## In₄PAsSb₂ (Cm), biaxially strained by +2% in the (001) plane
DFT-PBEsol results
cell parameter a: 15.00 Å
b: 4.508 Å
lattice parameter c: 7.538 Å
mass per unit volume: 5.371 g/cc
average distance from each atom to its closest neighbor: 2.662 Å
min. In–1NN distance: 2.570 Å

## titanium platinum silicide Ti₃PtSi₄ (Pm), biaxially strained by +1.6% in the (001) plane
DFT-PBEsol results
cell parameter a: 5.006 Å
b: 3.777 Å
lattice parameter c: 6.209 Å
mass per unit volume: 6.384 g/cc
average distance from each atom to its closest neighbor: 2.491 Å
min. Si–1NN distance: 2.458 Å

## ZB gallium arsenide
DFT-PBEsol results
cell parameter a: 5.661 Å
mass per unit volume: 5.295 g/cc
average distance from each atom to its closest neighbor: 2.451 Å
experiment: a = 5.653 Å (300 K, bulk), density = 5.35 g/cm³ (zincblende, 300 K)

## chalcostibite-type copper antimony diselenide, biaxially strained by -2% in the (010) plane
DFT-PBE results
cell parameter a: 6.336 Å
b: 4.105 Å
lattice parameter c: 14.73 Å
mass per unit volume: 5.952 g/cc
average distance from each atom to its closest neighbor: 2.466 Å
min. Cu–1NN distance: 2.400 Å

## InGaP2 (Pmn21), -0.75% biaxial strain in the (001) plane
DFT-PBE results
cell parameter a: 4.014 Å
b: 8.066 Å
lattice parameter c: 5.765 Å
mass per unit volume: 4.386 g/cc
average distance from each atom to its closest neighbor: 2.421 Å
min. In–1NN distance: 2.542 Å

## corundum vanadium sesquioxide, ε_[0001] = -2.4%, uniaxial
DFT-PBEsol results
cell parameter a: 4.821 Å
lattice parameter c: 13.89 Å
mass per unit volume: 5.342 g/cc
average distance from each atom to its closest neighbor: 1.940 Å
min. O–1NN distance: 1.940 Å
maximum distance from O to its first-shell neighbors: 2.010 Å
experiment: unstrained V2O3 (corundum, R-3c): a = 4.952, c = 14.005 Å (298 K); unstrained V2O3 (rhombohedral, R-3c): density = 4.843 g/cm³ (298 K)

## cesium oxide (R3̄m), biaxially strained by -2% in the (0001) plane
DFT-PBE results
cell parameter a: 4.178 Å
lattice parameter c: 22.74 Å
mass per unit volume: 4.083 g/cc
average distance from each atom to its closest neighbor: 2.868 Å
min. O–1NN distance: 2.868 Å
maximum distance from O to its first-shell neighbors: 2.868 Å
experiment: unstrained Cs2O (R-3m): density = 4.65 g/cm³; unstrained Cs2O (anti-CdCl2 type, R-3m): a = 4.25, c = 18.967 Å

## HfSiO4 (F-43m)
DFT-PBE results
cell parameter a: 8.244 Å
mass per unit volume: 3.207 g/cc
average distance from each atom to its closest neighbor: 1.684 Å
experiment: HfSiO4 (hafnon, zircon type, I41/amd): density = 7 g/cm³